Simulation summary

Within PET-MAD-S 1.6 (machine-learned potential), NaCl-type TcN is found to have an energy relative to the NiAs-type phase of 433.9 meV per atom.

hexagonal WN (P63mc, #186) was studied in GGA-PBE (remark: doubtful: it includes the strain energy of another functional's geometry), where its energy relative to the NiAs-type phase equals 106.1 meV per atom.

Within GGA-PBE, cubic TiTe (F-43m, #216) is found to have an energy relative to the NiAs-type phase of 459.1 meV per atom.

Within PET-OMat-S (machine-learned potential), wurtzite CrSe is found to have an energy relative to the NiAs-type phase of 112.3 meV per atom.

Within PET-OMAD-S (machine-learned potential), rock-salt ZrN (Fm-3m) is found to have an energy relative to the NiAs-type phase of -372.9 meV per atom.